Computed values

rhombohedral AuSiAs (space group R3m), uniaxially strained by +3% along [11-20] by r²SCAN -> ε_s 11.6
cubic YMgAl4 (space group F-43m) by WC -> volume 19.3 Å^3/atom
trigonal Sn2GeSe3 (space group P3m1), +1.6% biaxial strain parallel to (11-20), zero out-of-plane strain by GGA-PBEsol -> average nearest-neighbor distance 2.830 Å, minimum first-shell distance around Ge 2.738 Å, maximum first-shell Ge–neighbour separation r_max 3.015 Å
hexagonal AgCuAl2O4 (space group P-6m2) by GGA-PBEsol -> second-order elastic constant C33 537.3 GPa, second-order elastic constant C44 25.84 GPa, Hill-averaged Poisson ratio 0.324
monoclinic CdIn2GeSbAs3 (space group Cm), under uniaxial strain of +1.5% in the [010] direction, other dimensions fixed by SevenNet-l3i5 (machine-learned potential) -> lowest zone-centre optic mode frequency (negative when imaginary) 47.73 1/cm
rhombohedral Ba2Rh2Zn (space group R-3m) by GGA-PBEsol -> formation enthalpy -0.26 eV/atom
orthorhombic Ag2InSn (space group Amm2) by GGA-PBEsol -> volume 20.9 Å^3/atom
Sc2O2S (space group P-3m1), -4.5% uniaxial strain along [0001] by LAK -> ΔE vs. the undeformed cell 18.19 meV per atom, uniaxial stress σ (positive in tension) -9.285 GPa